Computed values

We ran BLYP on trigonal HfTa3Si2C6 [P3m1] (remark: doubtful: it includes the strain energy of another functional's geometry) and found that its energy of formation is -0.18 eV per atom. We ran SevenNet-0 (machine-learned potential) on orthorhombic Ca2LaIr [Cmcm] (remark: without LO-TO splitting) and found that its top optical phonon is 170 cm⁻¹. When tetragonal CsLiSn4Cl10 [I422] is calculated with MACE-MPA-0 (machine-learned potential), the energy of formation is -1.30 eV per atom. We ran PET-OMat-S (machine-learned potential) on orthorhombic GdRu2GeC [Cmcm] and found that its energy of formation is -0.47 eV per atom. When KAu2P [I-42d] (-0.75% biaxial strain in the (001) plane) is calculated with DFT-r2SCAN, the hole mass (harmonic mean over directions) is 0.283 m_e, the energy relative to the unstrained cell is 0.301 meV/atom and the mean in-plane stress, positive in tension is -0.190 GPa. We ran MS-B86bl on Mo3Hg [Pm-3n] and found that its density of states within about 0.2 eV of the Fermi level is 0.494 states/eV per atom. When orthorhombic V3CP [Cmcm] is calculated with PET-OMat-S (machine-learned potential), the volume is 11.4 Å³ per atom. We ran DFT-HSE06 on CaPdCl4 [I4/mcm] and found that its energy of formation is -1.56 eV per atom. We ran DFT-PBEsol on lithium niobate-type magnesium titanate and found that its mean electron mass is 1.82 electron masses. We ran rev-vdW-DF2 on Hf2PtS2Se4 [Cm] (-1% uniaxial strain along [001]) (remark: doubtful) and found that its hole mass (harmonic mean over directions) is 0.406 m_e. We ran WC on α-cesium lead bromide and found that its calculated band gap is 1.55 eV. We ran r²SCAN50 on rhombohedral PtZr3S6Se2 [R-3m] (-1.6% axial strain in the [0001] direction) and found that its calculated smallest direct gap is 3.358 eV. When monoclinic Sr2PbO2S2 [C2/m] is calculated with DFT-PBEsol, the elastic Debye temperature is 257.6 K. We ran PET-OMat-S (machine-learned potential) on orthorhombic Cu2BiBSe4 [Ama2] and found that its shear modulus (Hill average) is 17.51 GPa, its Young's modulus (Hill average) is 47.19 GPa, its Poisson's ratio (Hill average) is 0.347, its longitudinal speed of sound in a polycrystal is 3.505 km/s, its transverse speed of sound in a polycrystal is 1.694 km/s and its elastic Debye temperature is 200.7 K. When tetragonal Zr2AgNi3In2 [P-4m2] is calculated with rev-vdW-DF2, the density of states within about 0.2 eV of the Fermi level is 0.672 states/eV per atom. We ran rev-vdW-DF2 on monoclinic RuO4 (ruthenium tetroxide) [C2/c] (remark: doubtful) and found that its hole mass (harmonic mean over directions) is 4.448 m_e. We ran DFT-PBEsol on FeRh2Al3 [P4/mmm] (+3.6% shear strain between [100] and [001]) and found that its density of states within about 0.2 eV of the Fermi level is 0.555 states/eV per atom, its energy relative to the unstrained cell is 6.543 meV/atom and its shear stress is 4.662 GPa. When CoAuInSb [P2/m] is calculated with DFT-PBEsol, the density of states within about 0.2 eV of the Fermi level is 0.533 states/eV per atom. We ran rev-vdW-DF2 on H3Se2 [P1] (at 2 GPa) and found that its volume is 14.5 Å³ per atom. We ran DFT-r2SCAN on cubic Ga4AsBi3 [P-43m] and found that its density of states within about 0.2 eV of the Fermi level is 0.049 states/eV per atom. When monoclinic Y2O3 [C2/m] (at 10 GPa) is calculated with DFT (LDA), the hole mass (harmonic mean over directions) is 1.405 m_e. We ran AM05 on monoclinic Mn3FeB3C [Pm] ((001) in-plane biaxial strain of +2.4%) and found that its density of states within about 0.2 eV of the Fermi level is 0.512 states/eV per atom, its spin polarisation near the Fermi level is -47.14 % and its largest spin moment on one atom is 1.682 μB. We ran PBEsol+D3(BJ) on tetragonal XeF4 (xenon tetrafluoride) [I4/m] (P = 4 GPa) and found that its calculated smallest direct gap is 2.927 eV. When Ga9In3N2 [P-3m1] is calculated with DFT-PBEsol, the volume is 17.7 Å³ per atom. When tetragonal BaPbCl4 [P4/mmm] is calculated with DFT-HSE06, the calculated smallest direct gap is 4.772 eV, the shear modulus (Hill average) is 11.50 GPa, the Young's modulus (Hill average) is 31.10 GPa, the elastic constant C11 is 50.68 GPa, the elastic constant C12 is 31.94 GPa and the elastic constant C13 is 21.57 GPa. We ran optPBE-vdW on SnPb4Se4Te [R3m] and found that its volume is 31.0 Å³ per atom. We ran DFT-PBEsol on trigonal Au3Ag4Cu2Bi3 [P3m1] and found that its volume is 19.7 Å³ per atom. When C18H12Br4 [P-1] (at 8 GPa) is calculated with HSE06+D3(BJ), the calculated smallest direct gap is 1.738 eV. We ran DFT-PBEsol on tetragonal V8FeCoZn2 [I4/mmm] and found that its density of states within about 0.4 eV of the Fermi level is 1.238 states/eV per atom, its spin polarisation near the Fermi level is 7.82 %, its elastic constant C11 is 269.5 GPa, its elastic constant C12 is 158.5 GPa, its elastic constant C13 is 155.4 GPa and its elastic constant C33 is 236.9 GPa. When rhombohedral CsSbSeTe [R3m] is calculated with PET-OMAD-S (machine-learned potential), the lowest optical phonon at the zone centre (negative if imaginary) is 44.33 cm⁻¹. When cubic BaCaTaNbO6 [F-43m] (+3% uniaxial deformation along [001], cell otherwise fixed) is calculated with AM05, the density of states within about 0.2 eV of the Fermi level is 0.267 states/eV per atom. We ran OFR2 on tetragonal SbOBr (antimony oxybromide) [P4/nmm] and found that its hole mass (harmonic mean over directions) is 0.806 m_e.